DFT results

Task: estimate the optPBE-vdW result for P substituting for Te in Ag2In2Se3Te (C2) (1 in 4).
Answer: calculated E_gap (HOMO-LUMO) 0.000 eV

Task: estimate the HSE06+D3(BJ) result for triclinic Ta2PTe7I2 (P1) (far pair).
Answer: calculated E_gap (HOMO-LUMO) 0.224 eV

Q: What does HSE06 hybrid DFT give for Ga substituting for Sn (next to 4 S and 2 Se) in Pb4Sn2S3Se3 (Pmm2) (1 in 4)?
A: The calculated E_gap (HOMO-LUMO) is 0.000 eV.

Q: What does r2SCAN+D3(BJ) give for monoclinic AgHg2InS4 (Cm)?
A: The calculated E_gap (HOMO-LUMO) is 0.079 eV.

Task: estimate the LDA (VWN) result for zinc-blende mercury selenide.
Answer: calculated E_gap (HOMO-LUMO) 0.000 eV

Task: estimate the HSE06 hybrid DFT result for triclinic GeBiTe3 (P-1).
Answer: calculated E_gap (HOMO-LUMO) 0.000 eV

Task: estimate the r2SCAN+D3(BJ) result for Sn substituting for Bi (12-fold site) in Ba5Bi2O2 (P4/mmm) (1 in 8).
Answer: calculated E_gap (HOMO-LUMO) 0.000 eV

Task: estimate the PBE0 result for a Cr substitutional on Ta in M-type gadolinium tantalate (1 in 4).
Answer: calculated E_gap (HOMO-LUMO) 3.277 eV, total spin magnetic moment of the cell 29 Bohr magnetons and largest local magnetic moment (spin contribution) 6.848 Bohr magnetons

Q: What does r2SCAN meta-GGA give for As substituting for Se (site 2 of 2) in Cd2Hg3S3Se2 (Imm2) (1 in 6)?
A: The calculated E_gap (HOMO-LUMO) is 0.000 eV.

Task: estimate the HSE06 hybrid DFT result for a neutral As monovacancy (site 2 of 5) in monoclinic Al6As5Sb (Pm) (24-atom cell) (remark: doubtful: a missing or small moment may come from starting with too little spin, or none).
Answer: calculated E_gap (HOMO-LUMO) 0.000 eV, total spin magnetic moment of the cell 0.000 Bohr magnetons and largest local magnetic moment (spin contribution) 0.000 Bohr magnetons

Task: estimate the AM05+U+SOC result for a Fe substitutional on Sn in tetragonal SnS2 (tin disulfide) (I4_1/amd) (1 in 8).
Answer: calculated E_gap (HOMO-LUMO) 0.536 eV

Q: What does DFT (PBEsol) give for a neutral F monovacancy in trigonal CsNaPbF6 (P312) (27-atom cell)?
A: The calculated E_gap (HOMO-LUMO) is 0.401 eV.